Simulation summary

| Formula | System | Functional | Tantalum–chlorine distance for the bond that the reaction cleaves [angstrom] | Bond order (Mayer) of the Ta–Cl bond broken on going from reactants to products | Aluminum–carbon distance for the bond that the reaction cleaves [angstrom] | Bond order (Mayer) of the Al–C bond broken on going from reactants to products | Separation of the tantalum and carbon atoms between which the reaction forms a bond [angstrom] | Mayer bond order of the Ta–C bond formed in the reaction |
|---|---|---|---|---|---|---|---|---|
| product complex (PC) for the ligand exchange Ta(CH3)4Cl(g) + Al(CH3)3(g) → Ta(CH3)5(g) + Al(CH3)2Cl(g) | total electron spin 0 | ωB97X-D3(BJ) | 2.55 | 0.57 | 2.08 | 0.65 | 2.49 | 0.50 |